the gas-phase reaction ReF4 → ReF3 + F was studied in PBE0-D3(BJ), where its Re-F distance to the leaving ligand in the reactant equals 1.850 Å, its total Wiberg-Mayer bond order to the leaving ligand equals 0.77, its relaxed force constant of the bond that breaks equals 489 N/m, its Bader charge on the leaving ligand in the reactant equals -0.62 e and its electronic dissociation energy to unrelaxed fragments equals 551 kJ/mol.
Within scalar-relativistic LDA, a two-atom system of uncharged F and Ir in free space (lowest state found, head-on (180° c.m. scattering), c.m. energies) (remark: not checked against measurements) is found to have a distance of closest approach (at 1000 eV) of 0.503 Å and a distance of closest approach (at 3000 eV) of 0.3429 Å.